{"formula": "CdMgSe2", "sg": "P-4m2", "xc": "LDA (VWN)", "remark": "doubtful: it includes the strain energy of another functional's geometry", "enthalpy of mixing ΔH_mix from the F-43m end members MgSe and CdSe [meV/atom]": 1.792}
{"formula": "CdMg3Se4", "sg": "P-43m", "xc": "DFT (LDA)", "enthalpy of mixing ΔH_mix from the F-43m end members MgSe and CdSe [meV/atom]": 0.722}